DFT results

With HSE06 hybrid DFT, we obtain for a neutral S vacancy defect (site 2 of 6) in NaYP2S6 in P-1, no. 2 (vs. pure elements, 40 atoms/cell) an E_form of 1.09 eV.

With optPBE-vdW, we obtain for CaPb7Se8 in P4/mmm, no. 123 (long dopant–dopant distance) (remark: doubtful: it includes the strain energy of another functional's geometry) a binding energy Eb of the defect pair (negative for attraction) of -0.019 eV.

Calculations on the (100) facet of Fe3S in I-4, no. 82 (slab thickness = 8.9 Å) with HISS yield a N(E) within ~0.2 eV of EF of 0.181 states/eV per atom, a spin polarisation near the Fermi level of -34.44 % and a max. atomic spin moment ms of 3.109 μ_B.

With HSEsol, we obtain for the (11-20) facet of AlSiCN in P3m1, no. 156 (slab thickness = 9.3 Å) a calculated band-gap energy of 3.10 eV.

With HSE06 hybrid DFT, we obtain for Cl substituting for Se (next to 3 Cd and 1 Zn) in MgCd2Zn3Se6 in Cm (16.7% Cl) a calculated largest Eg near the Fermi energy of 1.330 eV and a calculated HOMO-LUMO gap of 0.000 eV.

Calculations on a (001)-cut slab of BiAlO3 (roughly 10 angstroms thick, using the ordered phase's crystallographic axes, outermost bismuth atoms replaced by lanthanum) with HISS+SOC yield an ionization energy of 6.78 eV.

Calculations on neutral Ca on the Pd site in CaPd2O4 in I41/a, no. 88 (28-atom simulation cell) with DFT (PBEsol) (remark: doubtful: it relaxed to a cell whose proportions differ from the given one's by over 8%) yield a N(E) within ~0.4 eV of EF of 0.809 states/eV per atom.

Calculations on the (101) surface of InGaTe2 in I4/mcm (13.0 Å film) with MGGAC yield an ionization energy of 4.33 eV.

With DFT (PBEsol), we obtain for A15 Nb3Pb in Pm-3n a N(E) within ~0.4 eV of EF of 1.178 states/eV per atom and a highest Γ-point phonon frequency of the simulation cell of 188.5 cm⁻¹.

Calculations on a free-standing 2D crystal of HgHI in P1, no. 1 (1-layer slab) with DFT-LDA yield a me* of 0.49 m0.

Calculations on Sn3PbSe2Te2 in Fmm2, no. 42 with PET-OMat-S (machine-learned potential) yield a cell volume per atom of 31.9 Å^3/atom.

With HSE06 hybrid DFT, we obtain for a Hf substitutional on Zr (site 1 of 2) in Zr3In in I4/mmm, no. 139 (on 1 of 27 sublattice sites) a N(E) within ~0.4 eV of EF of 0.692 states/eV per atom.

Calculations on ZnGa4Al5 in P2/m, no. 10 with DFT-LDA (remark: doubtful: it includes the strain energy of another functional's geometry) yield a heat of formation of 0.05 eV per atom.

With HSE12s, we obtain for AgCu5Zn4 in P4/mmm, no. 123 a calculated band-gap energy of 0.00 eV.

With MACE-MPA-0 (machine-learned potential), we obtain for a neutral Zn vacancy defect (site 2 of 3) in Mg3Cd2Zn3S8 in Pm, no. 6 (vs. pure elements, 32 atoms/cell) (remark: doubtful: the cell, or its vacuum, may be too small for this result) an E_form of 3.50 eV.

With r2SCAN meta-GGA, we obtain for the (100) facet of NbWMo2 in Immm, no. 71 (slab thickness = 11.1 Å) a surface energy σ of 3.66 J/m2.